Computed values

We ran DFT-r2SCAN on Hf2MoGa5 (space group I4/mmm) and found that its absorption of a small sphere in water (400 to 700 nm) is 13 μm²/μm³ and its absorption of a small sphere in water (700 to 1350 nm) is 4.5 μm²/μm³.
We ran r2SCAN+U+rVV10 on CeMn2I8 (space group C2/m) and found that its mean Bader charge (Ce) is 1.85 e, its mean Bader charge (Mn) is 1.16 e and its mean Bader charge (I) is -0.52 e.
When Au4In4Sr3 (space group Immm) is calculated with DFT-r2SCAN, the elastic constant (C44) is 17.2 GPa, the elastic constant (C55) is 14.7 GPa and the elastic constant (C66) is 44.9 GPa.
We ran DFT-r2SCAN on Y6FePd2 (space group P21/c) and found that its net moment is 0.00 μB/atom.